DFT results

Compound	Space group	System	Method	Remark	Result
PbSnS2	P21/m	two-dimensional (2D) nanosheet, 1 layer	LDA	doubtful	CBM depth below vacuum 3.74 eV
HfTiO4	P2/c	(001) surface, 10.2 Å film	PBEsol	-	VBM depth below vacuum 6.82 eV
In2GaBAlSb5	C2	-	PET-OMat-S (machine-learned potential)	-	polycrystalline longitudinal sound velocity 3.907 km s⁻¹; polycrystalline transverse sound velocity 2.172 km s⁻¹; Debye temperature from elastic constants 232.4 K
ordered Hf0.5Zr0.5O2	P-4m2	yttrium replacing hafnium (Y_Hf), 25% Y	PBEsol	-	net spin magnetisation per cell 0.966 μ_B; maximum local spin moment 0.065 μ_B